* PtF6 adsorbed on Si-terminated PtSi(011) (axes b < a < c) precovered with 5.1 F per nm², 1.58 nm² cell: optB88-vdW//rev-vdW-DF2 (remark: the same calculation in rev-vdW-DF2 missed its lab check on clean surfaces; the surface itself rearranges; an adsorbed state may be short-lived) E$_{ad}$ (negative = bound) -4.37 eV
* bare Rh(111), ordered monolayer of the alcohol C18H38O (R-OH → RO* + ½ H2, R = octadecyl), 4.6 molecules per nm², 2 per cell: r2SCAN+rVV10 on rev-vdW-DF2 geometries (remark: not checked against measurements) per-molecule reaction energy ΔE$_r$ (from the uncoated surface and gaseous reactant, ΔE$_r$ < 0 favorable) -1.94 eV, work function of the surface without the monolayer 5.25 eV
* diamond cubic silicon in Fd-3m, Se-Cl pair ($\mathrm{Se_{Si}}$–$\mathrm{Cl_{i}}$), charge 0, Cs symmetry, local vibrational mode: the only one, mainly a stretch of Si-Cl: r2SCAN meta-GGA fractional contribution of the defect's chlorine atom to the kinetic energy of the mode 0.45, mode KE fraction on one Si (2.05 Å from defect Cl) 0.43, displacement angle θ relative to ⟨111⟩ (defect Cl) 7 °
* hydroxylated α-cristobalite SiO$_2$(101) (single silanols, 4.9 OH/nm²), band of the Si-O stretch of O bonded to Al and Si (mixed with the Al-O stretch of O bonded to Al and Si; one mode per cell) at the reacting site after the step Al-O-H* + HfCl4 → Al-O-HfCl3* + HCl (earlier: AlMe3 monomer binds at O-H and loses Me as CH4, then H2O replaces the grafted group's Me with OH, releasing CH4 (twice)), cell area 1.6 nm²: r2SCAN+rVV10 (remark: not checked against measurements; the product may have lower forms) IR intensity per cell with the field normal to the surface 130 km/mol
* perovskite BaTiO$_3$/BaZrO$_3$ (111) superlattice, 3 and 1 cation planes in turn, stress-free, space group Cm: r2SCAN+rVV10 (remark: not checked against measurements; functionals give different space groups) effective co-ordination number of titanium 5.5, maximum displacement d$_{max}$ of Ti from its ideal site 0.14 Å, mean distance between zirconium and its coordinating neighbours 2.092 Å, smallest nearest-neighbor distance around Zr 2.051 Å, effective co-ordination number of zirconium 5.9, maximum displacement d$_{max}$ of Zr from its ideal site 0.09 Å
* aqueous conversion of [Hf(C6H4NO2)(OH)3(H2O)2] (capped octahedral, singlet, ligand bound by 1 carboxyl O and 1 ring N) to [Hf(C6H4NO2)(OH)3(H2O)] (octahedral, singlet, ligand bound by 1 carboxyl O and 1 ring N), balanced by liquid water; ligand, in any protonation state: picolinate: LC-ωPBE-D3(BJ)/SMD//B3LYP-D4 with no outer waters (remark: not checked against measurements) standard Gibbs energy change at 25 °C -24.5 kJ/mol
* isolated H$_2$ molecule on unsupported graphene with a V$_{10}$ pore (two fused hexagons removed) terminated by 8 H atoms, one per edge atom, at the transition state for permeation: r2SCAN+rVV10 (remark: within the noise) ν$_{imag}$ along the path (sheet atoms frozen) 93 cm^-1
* a 4-atom Ni cluster on β-Si3N4(10-10) with 4.5 NH2 and 4.5 NH per nm², lowest form found, unreacted with the surface: HSE06+D3(BJ)//r2SCAN+rVV10 (remark: the same calculation in r2SCAN+rVV10 missed its lab check; an atom lies within the surface; rests on an intact structure that is metastable against reacting with the surface) E_2 + E_2 − E$_N$ (adsorbed clusters, N the total number of atoms) 0.57 eV
* 4H-silicon carbide in P6$_3$mc, Cd incorporated on the Si sublattice ($\mathrm{Cd_{Si}}$), 4H polytype, charge 0, spin 1, on the hexagonal site of Si, about Cs symmetry, nucleus: Si with 4 C at 1.86 to 1.89 Å, 1.86 Å from the atom with the most spin: DD-PBE0 on HSE06 geometries ∫(ρ↑ − ρ↓) dV over the atom's Voronoi cell 0.010 electrons
* amorphous In-Ga-O with In:Ga = 1:1, In atom (bonded to 5 O at 2.07 to 2.17 Å), non-defective cell, melt-quench realization 6: r2SCAN meta-GGA (remark: such values missed their lab check, which had only other elements; a learned potential made the glass) ¹¹⁵In quadrupolar coupling constant C_Q 232 MHz, electric-field-gradient (EFG) asymmetry η 0.49
* reaction 5 TiCpCl3(g) + 7 SiH3CH3(g) → Ti5Si3(s) + 5 CpH(g) + 7/2 C2H4(g) + 4 SiH3Cl(g) + 11 HCl(g): ωB97M-V with measured sublimation enthalpies and rev-vdW-DF2's formation energy of the solid (remark: this method missed its lab check) enthalpy change of the reaction at 298 K 16.30 eV
* Mo(C$_6$H$_6$)$_2$* on Si-terminated Mo$_3$Si(110): RPBE//rev-vdW-DF2 (remark: the same calculation in rev-vdW-DF2 missed its lab check) E$_{ad}$ (negative = bound) -0.01 eV
* a Si vacancy near the interface of pseudomorphic Si on Si0.75Ge0.25(001), 7.4 Å into the Si from interface 1, at a site bonded to 4 Si: r2SCAN meta-GGA (remark: one site in one model; the same calculation in HSE06 missed its lab check) effective correlation energy U (negative for negative-U behavior), charge state +1 0.11 eV, effective correlation energy U (negative for negative-U behavior), charge state 0 0.46 eV, effective correlation energy U (negative for negative-U behavior), charge state -1 0.23 eV
* ScAl in Pm-3m, S migration by the interstitial mechanism: r2SCAN+rVV10 on rescaled r2SCAN geometries (remark: not checked against measurements; the whole cell distorts at a saddle, so it may depend much on the cell's size) 3D migration energy barrier E$_m$ without zero-point correction 1.12 eV, activation energy for three-dimensional migration including r2SCAN zero-point energy 1.10 eV
* fluorinated monoclinic HfO2(-111), with 18.3 F per nm², N atom (bonded to 2 C and Hf, and to Hf of the surface) of intact adsorbed HfCp(NMe2)3, coverage 0.76 per nm²: r2SCAN ΔSCF on r2SCAN+rVV10 geometries (remark: not checked against measurements; the surface is metastable, as it has a lower form; a bond of the surface opens) N 1s core-level shift (CLS) vs. N bonded to 2 C and Hf in gas-phase CpHf(NMe2)3, averaged over 3 such atoms 2.90 eV, initial-state part of the N 1s shift relative to N bonded to 2 C and Hf in gaseous HfCp(NMe2)3, a mean over 3 such atoms 3.75 eV, final-state effect in the N 1s core-level binding energy shift with respect to N coordinated to 2 C and Hf in gas-phase (C5H5)Hf(NMe2)3, averaged over 3 such atoms -0.85 eV
* a shorted capacitor of wurtzite Al0.67Sc0.33N (0001) between Ti-ended TiN(111) electrodes, 8 cation planes thick, ordered alloy with zigzag chains of the rarer cation, rock-salt TiN strained to fit the film, abrupt single-domain model, polarized from bottom to top, with one added N atom in the bottom electrode, one per 55 Å², neutral cell: r2SCAN+rVV10 (remark: not checked against measurements; the electrode is strained by up to 5.6%; an electrode reconstructed; the added atom left the layer that it was put in) incorporation energy of the added N relative to N$_2$ at 0 K, uncorrected 5.12 eV, electron donation from the defect to the bottom electrode (BE) atoms by Bader partitioning -0.94, defect-induced change in total Bader electron population of the top electrode's host atoms 0.35, Bader charge of the added N -0.98 e, depth of the added N past the electrode's first metal plane -25.71 Å
* amorphous In-Zn-O with In:Zn = 2:1, In atom (bonded to 5 O; to 6 O without the defect; 2.42 Å from the defect) at an O vacancy holding two H (charge +2; as one H on metal and a hydroxyl; the missing O was bonded to 4 In; nearest metals In at 1.9 Å, In at 2.4 Å, In at 2.5 Å, In at 2.9 Å and Zn at 3.5 Å): r2SCAN meta-GGA (remark: such values missed their lab check, which had only other elements; a learned potential made the glass) ¹¹⁵In quadrupolar coupling constant C_Q 171 MHz, electric-field-gradient (EFG) asymmetry η 0.69
* W on Hf's site near the interface of amorphous HfO2 on monolayer WSe2, 1.8 Å into the amorphous HfO2 from interface 1, at a site bonded to 5 O, Fermi level at the VBM of monolayer WSe2, against bcc W and hcp Hf: HSE06+D3(BJ) (remark: one site in one model; includes a wider rearrangement of the stack; not converged with the cell's size; a hybrid's energy for a metal is a doubtful reference; not checked against measurements) E$_{form}$(q = -1) 7.92 eV, E$_{form}$(q = -2) 9.67 eV
* bare cubic TaN(100), distorted, surface Ta atom (bonded to 5 N, and to Si of the adsorbate; 0.5 Å below the adsorbate-free surface's top heavy atom) beside reacted SiI4 (split into I2Si (on Ta) and 2 × I (on Ta)), coverage 0.65 per nm²: r2SCAN+rVV10 (remark: the thin slab distorts; the surface is metastable, as it has a lower form; other products may be lower) shortest Ta–N bond length 2.17 Å, maximum bond distance r$_{max}$(Ta–N) 2.34 Å, distance from surface Ta to the bonded Si atom of the adsorbate 2.72 Å
* Ir in Fm-3m, randomly placed Br atoms on Ir sites, 2.9 per 100 lattice sites: DFT (PBEsol) density of states at the Fermi level 0.91 states/(eV atom)
* the reaction CH3OH* → CH2OH* + H* on Al/Cu-terminated θ-CuAl2(101): r2SCAN+rVV10//rev-vdW-DF2 (remark: the same calculation in rev-vdW-DF2 missed its lab check) reaction barrier measured from the adsorbed reactant 1.63 eV, E$_{TS}$ relative to the gas-phase reactant 0.79 eV
* single In atom adsorbed on clean TaC(100): transition-state theory on rev-vdW-DF2 with r2SCAN+rVV10's prefactor (remark: the same calculation in r2SCAN+rVV10 missed its lab check on barriers; only a scale, as the barrier is under 3 kT) per-path rate constant for hopping in the lowest-barrier direction at 400 °C 4.5e+10 s⁻¹
* a Ga vacancy near the interface of pseudomorphic In0.5Ga0.5As on InP(001), 8.1 Å into the In0.5Ga0.5As from interface 1, at a site bonded to 4 As: TASK (remark: one site in one model; a metastable level in HSE06; a broken-symmetry spin state; the same calculation in HSE06 missed its lab check) thermodynamic charge-state transition energy (-1/-2) from the valence band top of In$_{0.5}$Ga$_{0.5}$As 0.15 eV
* Ir adatom on Mg(0001): DFT (PBEsol) (remark: the same calculation in r2SCAN+rVV10 missed its lab check on metal adatoms; the adatom is metastable, as it's lower once it enters or rearranges the surface) adsorption energy referenced to the isolated gas-phase atom (negative if bound) -6.077 eV
* alpha-germanium, Si-vacancy pair ($\mathrm{Si_{Ge}}$–$\mathrm{V_{Ge}}$), net spin moment: 1 μB for charge -1, 2 μB for charge -2: DD-r2SCAN (remark: the spin is unsure; the pair isn't bound at some charges; such values missed their lab check) vertical emission energy for radiative electron capture at charge state -1 0.31 eV, vertical excitation energy from the defect level to the CBM, initial charge state -2 0.38 eV, vertical emission energy for radiative capture of a hole by the defect in charge state -2 0.32 eV, Franck-Condon photoionization energy for hole release from charge -1 0.39 eV
* beta-gallium oxide in C2/m, Fe-Zn pair ($\mathrm{Fe_{Ga}}$–$\mathrm{Zn_{Ga}}$), charge -1, spin 5/2, on the Ga site with 4 O at a mean 1.84 Å and the Ga site with 6 O at a mean 2.00 Å, about C1 symmetry, nucleus: Fe with 6 O at 1.88 to 2.17 Å, part of the defect and with the most spin: HSE06 hybrid DFT ∫(ρ↑ − ρ↓) dV over the atom's Voronoi cell 4.287 electrons, site-projected net spin of s character (PAW sphere) 0.014 electrons, atomic p spin population ρ$_p$ (PAW sphere) 0.025 electrons, d contribution to the site's PAW-sphere spin magnetisation 4.208 electrons
* binding of SO$_4$²⁻ to [Au(HSO$_4$)(OH)(H$_2$O)$_2$]⁺ in water to give [Au(SO$_4$)$_2$(H$_2$O)$_2$]⁻ and H$_2$O, ligand, in any protonation state: sulfate: ωB97M-V/SMD//B3LYP-D4 with no outer waters (remark: this method missed its lab check; the method's mean absolute error on like measurements is 9.3 log units) binding constant expressed as log10 K at 25 °C 17.9, standard reaction free energy ΔG° at 25 °C -102.2 kJ/mol
* Bi interstitial in a-Ni$_{55}$W$_{45}$, largest interstitial voids as initial sites, relaxed, arithmetic mean over sites: RPBE on r2SCAN geometries (remark: not checked against measurements; a learned potential made the glass; other atoms move most in some hops) transition-state solution energy for the easiest hop, relative to bulk bismuth 3.99 eV
* zinc blende ZnO with Na on 16.7% of the cation sites and B on 16.7% of the cation sites, stress-free, one quasi-random Zn32Na8B8O48 cell: r2SCAN meta-GGA (remark: not checked against measurements) cell parameter a 4.490 Å
* amorphous Al$_2$O$_3$ on (-201) β-Ga$_2$O$_3$, O atom (bonded to 2 Al at 1.76 Å and 1 Ga at 2.27 Å; 2.1 Å from the defect's centre; 0.9 Å into the amorphous Al2O3 from the interface) at an O vacancy (charge +2; 1.0 Å into the amorphous Al2O3 from the interface) in a stack: HSE06 hybrid DFT (remark: one small model of the interface; the glass has partly ordered) IAO atomic charge of oxygen in the electronic ground state -0.88 e
* layer of N adatoms on Al-terminated Al$_3$Ti(110), nitrogen coverage 10.0 nm⁻²: RPBE on rescaled rev-vdW-DF2 geometries (remark: the same calculation in rev-vdW-DF2 missed its lab check on pure metals; the layer reconstructs the surface, and other reconstructions may be lower; metastable, as a structure with a displaced host atom lies over 1 eV lower) average adsorption energy per N atom relative to NH$_3$(g) − 3/2 H$_2$(g), negative if exothermic 0.06 eV
* diffusion of the pair of substitutional Cl and a vacancy on Ti sites along the (011) twin boundary in C54 TiSi2, in the a<b<c setting: DFT (PBEsol) (remark: not checked against measurements; the defect's lowest form includes an antisite, and might come apart) defect segregation energy with respect to bulk TiSi$_2$ (negative = bound) -0.76 eV